First-principles data

When CdHgSe2 (P-4m2) is calculated with PBEsol+U, the volume is 28.4 Å³ per atom.